crystal & space group & system & functional & remark & result \\
\hline
amorphous InGaO_x (In/Ga = 1/2) & - & O atom (bonded to 1 In and 2 Ga; to 3 Ga without the defect; 1.69 Å from the defect) at an O vacancy with one H 4.3 Å away (charge +1; as H on metal; the missing O was bonded to 1 In and 2 Ga; the metals nearest to the vacant site are Ga at 1.9 Å, In at 2.0 Å, Ga at 2.3 Å, In at 2.9 Å and Ga at 3.5 Å) & HSE06 on r2SCAN geometries & such values missed their lab check; a learned potential made the glass & quadrupole coupling C_Q of ¹⁷O 6.00 MHz \\
baddeleyite (ZrO$_2$) & - & C substituting for O, on the O site with 3 Zr neighbours at a mean 2.09 Å, net spin 0 μB at charge +4 and 1 μB at charge +3 & HSE06 & it has rearranged away from the named sites & transition level above valence band (+4/+3) 2.60 eV; transition level below conduction band (+4/+3) 2.69 eV \\
rhombohedral TiBaO$_3$ & - & Li substituting for Ba & r²SCAN & - & unpaired electrons (charge +3) 0.0; unpaired electrons (charge +2) 1; unpaired electrons (charge -1) 0.0; local moment on the Li atom (charge +2, in its PAW sphere) 0.00 μB \\
antiparallel bilayer of H-WTe2 on ZrS2 midway between AbC AcA and AbC BaB stacking & - & sites lettered from the bottom, anions in capitals, strained to a common lattice & rev-vdW-DF2 & not checked against measurements; rough, as the gap is nearly or fully closed & electrostatic potential step (vacuum above minus below) 586.1 mV \\
a free-standing (101) film of 6 cation layers cut from tetragonal (P42/nmc) HfO2 & - & indexed on a 3.6 × 3.6 × 5.2 Å cell, with 2 H2O taken up on each face, doped with 2 La for Hf and 1 O vacancy per 45 Å² cell, dopants in the second cation layer at the face with the lower vacuum level before doping & r2SCAN on r2SCAN+rVV10 geometries & the same calculation in r2SCAN+rVV10 missed its lab check; the doped film is only metastable with the dopants in the middle & segregation energy from the film's middle (negative if favorable) -0.129 eV per La \\
AlAs & - & H-vacancy pair (H$_{\mathrm{i}}$–Vac$_{\mathrm{As}}$), charge 0, atom: Al with 3 As at 2.47 to 2.65 Å and 1 Al at 2.95 Å, 2.1 Å from the defect & HSE06 ΔSCF on r2SCAN geometries & such values missed their lab check, which had only other elements; one k-point can split like atoms by about 0.3 eV & core-level Al 2p binding-energy shift (relative to the perfect crystal) -0.13 eV \\
*Co(CH$_2$CHCH$_2$)(CO)$_3$ decomposition to *Co(CH$_2$CHCH$_2$)(CO)$_2$ + *CO over the Si-terminated (111) facet of CoSi$_2$ already covered by 8.1 H adatoms per nm² & - & 1.49 nm² cell & harmonic transition-state theory on rev-vdW-DF2 & this method missed its lab check on clean surfaces' barriers; the layer has a lower arrangement that the search missed; may be too fast, as any rise to the separated fragments isn't counted & log10 of the forward rate constant in s⁻¹ (200 °C) 10.8; log10 of the forward rate constant in s⁻¹ (300 °C) 11.1; log10 of the forward rate constant in s⁻¹ (400 °C) 11.4 \\
(110)-oriented germanium in which every top surface atom carries one H atom & - & etch step (*Ge)(*GeH)Ge(OH)2 + H2O(g) → (*Ge)Ge(OH)3 + *GeH2 (H2O breaking the Ge-Ge chain bond; once the site has reacted with 1 H2O), 1.36 nm² cell & HSE06-D3(BJ)//r2SCAN+rVV10 & its k-points omit Γ, so the gap may be too wide & computed gap of the thin slab with its surface states (before the step) 2.38 eV; highest occupied level of the slab (before the step, relative to vacuum) -5.19 eV; lowest unoccupied level of the slab (before the step, relative to vacuum) -2.80 eV; computed gap of the thin slab with its surface states (at the transition state) 1.98 eV; computed gap of the thin slab with its surface states (with the products adsorbed) 2.10 eV \\
molecular N$_2$ trapped interstitially in an amorphous In/Ga/Zn oxide, In:Ga:Zn = 1:1:2 & - & mean over sites beside voids & DD-PBE0 + transition-state theory with r2SCAN prefactors & a learned potential made the glass; not checked against measurements; a lower hop is often missed; one hop doesn't show how mobile it is & log10 of the lowest-barrier hop's rate per second (charge 0, N2 moves to another place, at 100 °C) -14.0; log10 of the lowest-barrier hop's rate per second (charge 0, N2 moves to another place, at 250 °C) -6.4; log10 of the lowest-barrier hop's rate per second (charge 0, N2 moves to another place, at 400 °C) -2.1 \\
amorphous In-Ga-Zn oxide (In:Ga:Zn = 3:2:1) & - & O atom (bonded to 2 In and 1 Ga; 3.96 Å from the defect) at an O vacancy holding one H (charge -1; as H on metal; the missing O was bonded to 1 In, 2 Ga and 1 Zn; nearest metals Ga at 1.8 Å, In at 1.9 Å, Ga at 2.3 Å, Zn at 2.3 Å and Ga at 3.5 Å) & r²SCAN & not checked against measurements; a learned potential made the glass; metals trap two of the electrons, and in HSE06 such forms are almost never as stable as charge +1; without the cell's charged background, about 0.2 eV higher per unit of positive charge; with the core hole its sign may differ & initial-state O 1s binding-energy shift (relative to its element's mean in the defect-free film) -0.58 eV; initial-state O 1s binding-energy shift (relative to the same atom without the defect) 0.06 eV \\
Al$_3$Ni$_2$ & P-3m1 & Ag substituting for Ni, rich limits set by the pure elements or spontaneous vacancies, ignoring other compounds & r²SCAN & not checked against measurements & solution energy (Ni-rich, Ag from bulk Ag) 1.78 eV; solution energy (Al-rich, Ag from bulk Ag) 0.18 eV \\
the reaction MoO2(acac)2* → MoO(acac)2* + O* on Mo(321) precovered with 7.8 H per nm² & - & 1.67 nm² cell, acac: acetylacetonate & harmonic transition-state theory on optB88-vdW//rev-vdW-DF2 & the same calculation in rev-vdW-DF2 missed its lab check on clean surfaces' barriers; the barrier may be far too high, as the path may not begin at the reactant's lowest pose; no saddle was found on the path; may be too fast, as any rise to the separated fragments isn't counted & log10 of the forward rate constant in s⁻¹ (200 °C) 2.4; log10 of the forward rate constant in s⁻¹ (300 °C) 4.4; log10 of the forward rate constant in s⁻¹ (400 °C) 5.7; log10 of the reaction probability per collision from the gas (300 °C, if the layer doesn't block it) 0.0 \\
zircon (ZrSiO$_4$) & - & vacancy-vacancy pair (Vac$_{\mathrm{O}}$–Vac$_{\mathrm{O}}$), charge -1, spin 1/2, about C2 symmetry, nucleus: O with 1 Si at 1.68 Å and 2 Zr at 2.16 to 2.21 Å, 4.41 Å from the atom with the most spin, mean of 2 alike & r2SCAN on HSE06 geometries & this charge is never the stable one & quadrupole coupling eQVzz/h of ¹⁷O -2.49 MHz; net spin on the atom (in its Voronoi cell) -0.001 electrons \\
NbCl$_5$ adsorbed on the Si-terminated NbSi$_2$(10-12) surface pre-covered by 9.8 H nm⁻² & - & 1.53 nm² cell & optB88-vdW//rev-vdW-DF2 & the same calculation in rev-vdW-DF2 missed its lab check on clean surfaces; the surface itself rearranges; the layer rearranges into a higher form than its reference, and a lower one may exist; it may split as it lands & change in adsorption energy from the clean surface (positive if weaker) 0.98 eV \\
rutile (TiO$_2$) & - & Tc substituting for Ti, charge -1, spin 1, about D2h symmetry, nucleus: Ti with 6 O at 1.92 to 1.98 Å, 3.6 Å from the atom with the most spin, mean of 4 alike & HSE06 & hardly checked against measurements for such a metal; much of the isotropic part may be the PAW potential's error; the orbital term is left out, and may be large & principal ⁴⁷Ti hyperfine value (smallest in size) 0.16 MHz; principal ⁴⁷Ti hyperfine value (middle in size) 0.34 MHz; principal ⁴⁷Ti hyperfine value (largest in size) 0.51 MHz; core-polarization part of the isotropic ⁴⁷Ti hyperfine coupling 0.05 MHz \\
WN & Pm-3m & O trapped at a vacancy of N, O next to 4 W & r²SCAN & - & Bader charge of O -1.26 e; Bader volume of O 10.2 Å³ \\